Simulation summary

[HISS] Ti8PbSi3N4 (R-3m) (remark: doubtful: the cell and its end members may not have kept one structure): mixing enthalpy with respect to R-3m Ti2PbN and R-3m Ti2SiN = 39.65 meV/atom